alpha-quartz SiO2 [P3221], S on O's site next to a vacancy of Si, charge +2 by r²SCAN (remark: such values missed their lab check; an unsure alignment) -> O 1s initial-state CLS (binding-energy scale, perfect-crystal reference) of one atom at a distance of 4.7 Å from the defect centre 1.58 eV, O 1s initial-state CLS (binding-energy scale, perfect-crystal reference) of one atom at a distance of 5.5 Å from the defect centre 1.64 eV, Si 2p core-electron binding energy shift ΔCEBE referenced to defect-free bulk (initial-state model, mean of 2 atoms at a distance of 5.7 Å from the defect centre) 2.12 eV